Q: What does PBEsol give for wurtzite-type GaN with gadolinium substituted on 25% of the cation sites (stress-free, one quasi-random Ga36Gd12N48 cell, uniform polarization reversal through the layered hexagonal structure) (remark: not checked against measurements)?
A: The switching barrier is 306.4 meV per formula unit and the energy of the reversed state relative to the start, with the dopants left in place is 9.3 meV per formula unit.

Task: estimate the r2SCAN result for polar orthorhombic (Pca21) ZrO2 with Pb on 6.25% of the cation sites and compensating vacancies on 3.12% of the O sites (stress-free, one quasi-random Zr30Pb2O62 cell, lowest unconstrained path found for polarization reversal in 32 formula units) (remark: not checked against measurements).
Answer: switching barrier 32.8 meV per formula unit

Q: What does PBEsol give for Pca2₁ Hf0.5Zr0.5O2 with 6.25% Ge on the cation sites ((111) film at 0% biaxial strain, one quasi-random Hf15Zr15Ge2O64 cell, uniform polarization reversal with oxygen crossing the cation planes, through Pbcm) (remark: not checked against measurements)?
A: The switching barrier is 162.9 meV per formula unit, the energy of the reversed state relative to the start, with the dopants left in place is 0.5 meV per formula unit and the spontaneous polarization (half the charge switched along c) is 76.1 μC/cm².

Task: estimate the r2SCAN result for polar orthorhombic (Pca21) HfO2 with Sn on 12.5% of the cation sites (stress-free, one quasi-random Hf28Sn4O64 cell, lowest unconstrained path found for polarization reversal in 32 formula units) (remark: not checked against measurements; the saddle is unconfirmed).
Answer: switching barrier 22.8 meV per formula unit